DFT results

r2SCAN ΔSCF on r2SCAN+rVV10 geometries predicts that a C atom (in C2HF3O2; bonded to 2 O and C, and to Si of the surface) of reacted CF3COOH (inserted into a surface Si-Si bond) on Si(100)-(2×1), with one H on each dimer atom (coverage 0.85 per nm²) (remark: not checked against measurements; other products may be lower) has a C 1s core-level shift with respect to C bound to 2 O and another C in gaseous CF3COOH of -3.88 eV, a ΔBE_initial-state(C 1s) vs. C bonded to 2 O and C in CF3COOH(g) of -0.90 eV and a relaxation contribution to the C 1s chemical shift, referenced to carbon bonded to 2 O and one C in the free CF3COOH molecule of -2.98 eV.

ωB97M-V//ωB97X-D3(BJ) predicts that the gas-phase dissociation BMe2F⁺ → BMeF⁺ + CH3 (remark: not checked against measurements) has an E_diss at 0 K of 1.00 eV.

r2SCAN meta-GGA gives interstitial H at the interfaces of SiO2 with both polar surfaces of 4H-SiC (1.2 Å into the amorphous SiO2 from interface 1, the Si face, (0001), of 4H-SiC against SiO2, bonded to 1 C at charge +2, bonded to 1 Si at charge -1) (remark: one site in one model; one charge is only metastable; includes a wider rearrangement of the stack; the same calculation in HSE06 missed its lab check) a (+2/+1) charge transition level above the VBM of 4H-SiC of -0.64 eV.

r2SCAN meta-GGA predicts that an O atom (bonded to 3 In and 1 Ga; to 2 In and 1 Ga without the defect; 3.10 Å from the defect) at an O vacancy holding one H (charge +1; as H on metal; the missing O was bonded to 4 In; nearest metals In at 2.0 Å, In at 2.1 Å, In at 2.2 Å, In at 2.8 Å and In at 3.7 Å) in amorphous multicomponent oxide with In, Ga and Zn cations in a mole ratio of 4:1:1 (remark: such values missed their lab check; a learned potential made the glass) has an electric quadrupole coupling constant C_Q of the O-17 nucleus of 2.74 MHz and a quadrupole asymmetry parameter η of 0.86.

PBEsol ΔSCF on r2SCAN+rVV10 geometries predicts that a C atom (in C2H5; bonded to 3 H and C) of reacted AlEt3 (split into C4H10Al (on O) and C2H5 (on Si)) on SiO2 (amorphous, 4.1 surface OH per nm²) (coverage 0.69 per nm²) (remark: not checked against measurements; one small patch, and a learned potential made the glass; the surface is metastable, as it has a lower form; other products may be lower) has a C 1s binding energy shift relative to C bonded to 3 H and C in gas-phase AlEt3 of -0.65 eV.

LDA on r2SCAN+rVV10 geometries gives a free-standing wurtzite (P6_3mc) AlN(0001) slab with 2 cation layers (2×2 cell, with 3 × (F⁻ added on the positive face and H⁺ added on the negative face) per 33 Å² cell) (remark: not checked against measurements; rough, as the bare film leaves this phase) an energy of reaction of the pristine film with HF, per charge pair formed on its faces (negative if exothermic) of -2.243 eV.

transition-state theory on r2SCAN+rVV10 predicts that tricarbonyl(2,3-dimethylbutadiene)ruthenium adsorbed on a full inhibitor layer of ethanol (bound by EtOH → C2H5O* + ½ H2; 4.7 per nm²) on clean copper (111) surface (1.48 nm² cell, gas at 10 Pa) (remark: not checked against measurements; with estimated vibrations) has a log10 θ_mol,eq (fractional, non-reactive) at 250 °C of -10.7.

HSE06 hybrid DFT predicts that interstitial oxygen paired with interstitial oxygen in ordered Hf0.5Zr0.5O2 (space group Pc, No. 7) (polar orthorhombic phase, Hf and Zr in alternate (001) planes, charge -1, spin 1/2, about C1 symmetry, nucleus: O with 1 O at 2.01 Å, 2 Hf at 2.06 to 2.46 Å and 1 Zr at 2.10 Å, part of the defect and with the most spin) (remark: this charge is never the stable one) has a p-orbital spin population in the atom's PAW sphere of 0.477 electrons.

PBE0-D3(BJ)//ωB97X-D3(BJ) gives the gas-phase dissociative electron attachment e⁻ + GeMeBr3 → GeMeBr2 + Br⁻ (remark: not checked against measurements) a thermodynamic energy threshold E_thr at 0 K of 0.06 eV.

r2SCAN on r2SCAN+rVV10 geometries predicts that a slab model of the monoclinic HfO2 (-111) surface (P21/c, free-standing, 5 cation layers) (with 1 HF taken up on each face per 44 Å² cell) (remark: not checked against measurements) has a surface energy per unit area (mean of both faces, relative to the crystal and free HF at 0 K) of 0.50 J m⁻², an E − E_ref (ref.: bulk monoclinic P21/c with isolated HF at 0 K) of 134.7 meV per cation and an energy of adsorption on the initially bare film, per HF (negative when energetically favoured) of -2.085 eV.

r2SCAN ΔSCF on r2SCAN+rVV10 geometries gives a Cl atom (in ClH4HfN2; bonded to Hf; accepting an H bond from N) of the adsorbed product of the step N-HfCl2(NH2)* + NH3 → N-HfCl(NH2)2* + HCl (earlier: HfCl4 binds at N-H and loses Cl as HCl, then NH3 replaces the grafted group's Cl with NH2, releasing HCl) on β-Si3N4(0001) with 6.0 NH2 and 6.0 NH per nm² (coverage 0.67 per nm²) (remark: not checked against measurements; the product may have lower forms) a Cl 2p3/2 binding energy shift relative to Cl bonded to Hf in gas-phase HfCl4 of -4.47 eV, an initial-state contribution to the Cl 2p3/2 core-level shift relative to Cl bonded to Hf in gas-phase HfCl4 of -3.50 eV and a final-state component ΔE_final of the Cl 2p3/2 shift from Cl bonded to Hf in HfCl4 gas of -0.97 eV.

r2SCAN meta-GGA predicts that an In atom (neighbours O at 2.04, 2.10, 2.13 and 2.25 Å; nearest metal Ga at 3.07 Å; 2.04 Å from the defect) at an O vacancy (charge +1; the missing O was bonded to 2 In, 1 Ga and 1 Zn; nearest metals In at 2.0 Å, In at 2.0 Å, Ga at 2.2 Å, Zn at 2.5 Å and Zn at 3.6 Å) in amorphous multicomponent oxide with In, Ga and Zn cations in a mole ratio of 1:3:2 (remark: not checked against measurements; a learned potential made the glass; this method's Ga and In couplings were 30 to 70% too small in two measured radicals; the isotropic part lacks core polarization; this form is never the stable one in HSE06) has an A_iso(¹¹⁵In) of 1023 MHz, a smallest-magnitude principal value of the ¹¹⁵In hyperfine tensor of 993 MHz, an intermediate-magnitude principal value of the ¹¹⁵In hyperfine tensor of 995 MHz and a ¹¹⁵In HFCC (largest-magnitude principal component) of 1082 MHz.

DFT (PBEsol) predicts that α-In2Se3-like monolayer Ga2S3 (in a form with sixfold metals and the middle anion centred (AbCaB), on its own relaxed lattice) (remark: not checked against measurements) has an energy difference ΔE with respect to the polar phase of 294.95 meV per 5-atom cell.

RPBE gives atomic H adsorbed on bare θ-TaN(0001), ending in Ta (coverage 1.12 per nm²) (remark: the surface is metastable, as it has a lower form) a shortest interfacial H-Ta bond, adsorbate H to substrate Ta of 2.02 Å.

optB88-vdW//rev-vdW-DF2 gives the reaction Ir(cod)* → Ir(cyclo[CH2CH2CHCHCH2CHCHCH])* + H* on Al/Ir-terminated IrAl(110) (cod: 1,5-cyclooctadiene) (remark: the same calculation in rev-vdW-DF2 missed its lab check) an activation energy (E_a) relative to the adsorbed reactant state of 1.17 eV.

r2SCAN meta-GGA predicts that β-Ga2O3 (C2/m) with Si on 8.33% of the Ga sites (3.2×10²¹ cm⁻³) (periodic array of neutral dopants, site beside 4 O, at the undoped r2SCAN lattice, no spin-orbit coupling) (remark: not checked against measurements) has a ΔE_V on doping (host-core aligned) of -0.090 eV, an unfolded weight at the valence band edge E_v of 87 %, a projection of the VBM state onto Si of 0.2 %, a ΔE_CBM (doped minus undoped, host cores aligned) of -0.125 eV, a remaining spectral weight at the bottom of the conduction band of 98 % and a silicon character of the conduction band edge of 2.4 %.

r2SCAN meta-GGA predicts that Rh on Ga's site in β-Ga2O3 (space group C2/m) (in its lowest form at each charge) (remark: not checked against measurements) has a V_rel (q = +1, E_F = VBM) of 1.6 Å3 and an Ω_rel for q = +1 with E_F at the conduction-band minimum of 8.8 Å3.

r2SCAN meta-GGA predicts that Al on Zr's site in Al3Zr (space group I4/mmm) (D023 structure) has a point-defect relaxation volume from a 128-site supercell calculation of -1.6 Å3 and a Bader charge of the Al antisite atom of 0.06 e.

HSE06 + transition-state theory with a kT/h prefactor predicts that missing O atom near the interface of amorphous HfO2 with amorphous In3GaZn2O8 (6.0 Å into the amorphous HfO2 from interface 2, total charge +2, reaction: H in the O vacancy + H on a nearby anion → the vacancy + H2) (remark: one path at one site in one model; not checked against measurements) has a log10(k_forward [s⁻¹]), ZPE included, at 125 °C of -9.7, a log10(k_forward [s⁻¹]), ZPE included, at 400 °C of -0.2, a log10(k_rev/s⁻¹) with zero-point energy correction at 125 °C of 7.5 and a log10(k_rev/s⁻¹) with zero-point energy correction at 400 °C of 10.0.

r2SCAN + SOC + Boltzmann transport with a constant mean free path predicts that CaGa (space group Cmcm, No. 63) (r2SCAN structure, axes a < c < b) (remark: the same calculation in r2SCAN missed its lab check; the lattice has imaginary phonons at 295 K in one or more functionals; so anisotropic that a polycrystal's value can lie far from the mean) has an apparent carrier conc. n_Hall at 295 K (from magnitude of avg. R_H) of 1.33 ×10²² cm⁻³ and a Hall mobility at 295 K normalized to a 1 nm mean free path of 2.56 cm2/V·s.

harmonic transition-state theory on r2SCAN+rVV10//rev-vdW-DF2 gives the elementary step *BH → *B + *H on Ru(10-15) (remark: the same calculation in rev-vdW-DF2 missed its lab check on barriers) a 200 °C forward rate constant, log10(k/s⁻¹) of 11.8, a 300 °C forward rate constant, log10(k/s⁻¹) of 12.0, a 400 °C forward rate constant, log10(k/s⁻¹) of 12.2 and a log10(k_rev/s⁻¹) at 300 °C, per site at unit coverages of 9.2.

r2SCAN meta-GGA predicts that an In atom (neighbours O at 2.12, 2.15, 2.17, 2.25 and 2.43 Å; H at 1.91 Å; nearest metal Zn at 3.01 Å; 1.91 Å from the defect) at an O vacancy holding two H (charge 0; as two H on metals; the missing O was bonded to 2 In and 1 Ga; nearest metals Ga at 1.7 Å, In at 2.0 Å, In at 2.4 Å, Ga at 3.3 Å and Zn at 3.8 Å) in amorphous InGaZnO4 of low density (4.75 g/cm³) (remark: not checked against measurements; a learned potential made the glass; with the core hole its sign may differ) has an initial-state ΔBE(In 1s) vs. the In mean in the defect-free film of 0.05 eV and an initial-state In 1s core-level shift (CLS) from the same atom's binding energy in the pristine structure of -0.17 eV.

rev-vdW-DF2//r2SCAN+rVV10 gives the reaction SiH3* → SiH2* + H* (decomposition of an adsorbed fragment; the group's H moves to a surface Si atom that is three or more bonds from its site, and its Si atom bonds to a surface Si atom that is bonded to its site) at the two atoms of one dimer (Si-SiH3 and Si-H) on otherwise clean silicon (001)-2×1 surface with one germanium atom just beneath the site (2.36 nm² cell) (remark: not checked against measurements; a bare dimer is flat rather than buckled in some state; other bonds change too; the product isn't quite the equation's) a net energy change on reaction, ΔE of 0.96 eV.

r2SCAN meta-GGA predicts that an O atom (bonded to 1 Ga and 2 Zn; 3.70 Å from the defect) at an O vacancy holding two H (charge +2; as one H on metal and a hydroxyl; the missing O was bonded to 1 In, 1 Ga and 2 Zn; nearest metals Ga at 1.9 Å, Zn at 2.0 Å, Zn at 2.2 Å, In at 3.1 Å and Ga at 3.5 Å) in amorphous multicomponent oxide with In, Ga and Zn cations in a mole ratio of 1:3:6 (remark: such values missed their lab check; a learned potential made the glass) has an electric quadrupole coupling constant C_Q of the O-17 nucleus of 4.09 MHz and a quadrupole asymmetry parameter η of 0.40.